Q: What does HSE06 give for Ga10Si2O19 (space group Cmc21)?
A: The net spin moment is 0.0 μB/atom.

Task: estimate the G0W0@r²SCAN result for Bi6O12Te (space group R-3).
Answer: calculated E_g^QP (G₀W₀) 3.82 eV

Q: What does r²SCAN give for As2Cs2Pd (space group Cmcm)?
A: The atomic volume is 34 Å3/atom.

Task: estimate the the RPA on parting layers (on PBEsol's orbitals, with r²SCAN+rVV10's spacing and relaxation) result for magnesium iodate (Mg(IO3)2) (space group P3).
Answer: RPA interlayer binding energy 54.5 meV/Å^2